With HSE06, we obtain for Ta6S [No. 2] an electronic density of states near the Fermi level (within about 0.4 eV) of 0.428 states/eV per atom.
Calculations on C22H10Cl4N2 [No. 2] (under 3 GPa) with rVV10 yield an electron effective mass m* of 1.28 m0.
Calculations on GaV3C [No. 63] with PET-MAD-S 1.6 (machine-learned potential) yield an incompressibility of 163 GPa.
With r2SCAN, we obtain for SnCdSTe [No. 1] (remark: doubtful: it includes the strain energy of another functional's geometry) a total energy with respect to the P21/m-ordered phase of 2.542 meV per atom.
Calculations on a freestanding sheet of Sb2S3 with HSE06@PBE yield a theoretical lowest direct bandgap of 2.204 eV.
Calculations on Cu2AuAsSe4 [No. 111] with HSE06 (remark: doubtful: it includes the strain energy of another functional's geometry) yield a ΔEf of 0.1 eV per atom.
With PBEsol, we obtain for PdK2S2 [No. 36] a V/N of 24 Å^3/atom.
Calculations on Al2InP2Sb [No. 44] with r2SCAN+SOC yield a V/N of 25 Å^3/atom.
Calculations on Ni10Mn [No. 12] (uniaxial strain ε = +3.6% along [010]) with PBEsol yield an electronic density of states near the Fermi level (within about 0.4 eV) of 1.445 states/eV per atom, a degree of spin polarisation around EF of -41.04 %, a highest spin magnetic moment among all atomic sites of 3.066 μB, an E_strain of 7.366 meV per atom and a σ (uniaxial, tension positive) of 6.433 GPa.
With r2SCAN, we obtain for In4Fe [No. 229] (remark: doubtful) a Debye temperature from elastic constants of 270.0 K.
With r2SCAN, we obtain for Sn3GaIn2Ag2 [No. 21] ((100)-plane biaxial strain: +1%) (remark: doubtful: the k-mesh, or the interpolation on it, may be too coarse) an a of 6.102 angstrom, a cell length b of 9.024 angstrom, a lattice parameter c of 6.825 angstrom, a mean nearest-neighbour (NN) spacing of 3.052 angstrom, a minimum first-shell distance around Ga of 3.051 angstrom and a distance from gallium to the furthest atom in its first coordination sphere of 3.412 angstrom.
With r2SCAN0, we obtain for C7H4BrNS [No. 4] (under 3 GPa) a theoretical lowest direct bandgap of 3.958 eV.